formula; system; theory; remark; result
amorphous HfO2 with 6.7 OH per nm²; "reaction O-[C3H9Si]* + HfI4 → O-HfI3* + [C3H9Si]I at a full inhibitor layer of (dimethylamino)trimethylsilane (bound by SiMe3(NMe2) + H* → SiC3H9* + C2H7N; 2.5 per nm²), 1.19 nm² cell"; r2SCAN+rVV10; "not checked against measurements; one patch of a glass that a learned potential made"; "apparent barrier (transition state vs. separated reactants) 1.21 eV; ETS − EIS, with the adsorbed state as initial state (IS) 2.15 eV; E(adsorbed products) − E(separated reactants) -0.61 eV; reaction energy between isolated reactants and isolated products -1.26 eV"
clean (110) surface of tungsten; "reaction [C4H9S]* + HfCp2Me2 → Me* + [C4H9S]Hf(C5H5)2Me (HfCp2Me2 = bis(cyclopentadienyl)dimethylhafnium) at a full inhibitor layer of butanethiol (bound by BuSH → C4H9S* + ½ H2; 6.1 per nm²), 1.48 nm² supercell"; optB88-vdW//r2SCAN+rVV10; "not checked against measurements; from a constrained structure, not a true saddle"; "apparent barrier (transition state vs. separated reactants) 8.39 eV; ETS − EIS, with the adsorbed state as initial state (IS) 8.98 eV"
amorphous MoO3 with 4.1 OH per nm² (a model of molybdenum's native oxide); "reaction [C5H4N]H* + Ru(EtCp)2 → [C5H4N]Ru(EtCp)* + EtCpH (Ru(EtCp)2 = bis(ethylcyclopentadienyl)ruthenium) at a full inhibitor layer of pyridine (bound by pyridine → C5H4N* + H*; 2.0 per nm²), less one molecule per cell,, 1.46 nm² cell"; rev-vdW-DF2//r2SCAN+rVV10; "not checked against measurements; a structure isn't fully relaxed; from a constrained structure, not a true saddle; one patch of a glass that a learned potential made"; "apparent barrier (transition state vs. separated reactants) 2.25 eV; ETS − EIS, with the adsorbed state as initial state (IS) 3.08 eV"
clean TiN(100) surface; "reaction MoO2Cl2 → MoO2Cl* + Cl* at a full inhibitor layer of p-toluidine (bound by toluidine → C7H8N* + ½ H2; 5.6 per nm²), 1.78 nm² supercell"; r2SCAN+rVV10; "not checked against measurements; from a constrained structure, not a true saddle; the inhibitors move aside, over an unknown barrier"; "apparent barrier (transition state vs. separated reactants) 3.47 eV; ETS − EIS, with the adsorbed state as initial state (IS) 3.99 eV; inhibitor-induced shift in transition-state energy (inhibited minus uninhibited surface, each at its best site) 7.42 eV"